Calculated properties

amorphous InGaZnO4 (a-InGaZnO4), Ga atom (bonded to 5 O; 3.82 Å from the defect) at an O vacancy (charge +2; the missing O was bonded to 2 In and 1 Zn; nearest metals Zn at 2.1 Å, In at 2.2 Å, In at 2.4 Å, Ga at 3.1 Å and Ga at 3.4 Å)
functional: DFT (r2SCAN)
remark: such values missed their lab check; a learned potential made the glass
gallium-71 quadrupolar coupling C_Q: -25.6 MHz
η_Q: 0.52